Calculated properties

Boron in an interstitial position in 4H-silicon carbide (4H host, orientation-averaged, defect in the +1 charge state, scattering by free electrons and holes omitted) was studied in r²SCAN + T-matrix and Boltzmann transport (remark: this method missed its lab check on dopants that give free carriers; the defect's scattering is probably a little low), where its lattice thermal conductivity at 300 K (1e17 defects/cm³) equals 428 W/(m K), its lattice thermal conductivity at 300 K (1e18 defects/cm³) equals 423 W/(m K), its lattice thermal conductivity at 300 K (1e19 defects/cm³) equals 387 W/(m K), its lattice thermal conductivity at 300 K (1e20 defects/cm³) equals 270 W/(m K) and its lattice thermal conductivity at 300 K (1e21 defects/cm³) equals 144 W/(m K).